VPt₂S₄Te₂ in C2/m, No. 12, two-dimensional (2D) nanosheet, 2-layer slab by rVV10 (remark: doubtful) => spin polarization around the Fermi energy 66.04 %